bare rutile TiO2(110), ordered monolayer of the phosphonic acid C11H23O3P (R-PO(OH)2 → RPO3H* + H*, R = undec-10-enyl, H* on a surface anion), Γ = 5.23 molecules nm⁻², 2/cell / rev-vdW-DF2 (remark: this kind of calculation missed its lab check; sensitive to the slab's thickness; not every molecule is bonded to the surface; protons moved, so the layer isn't quite the equation's product) / monolayer thickness d between the uppermost atoms of the uncoated substrate and of the molecules, neglecting H: 15.3 Å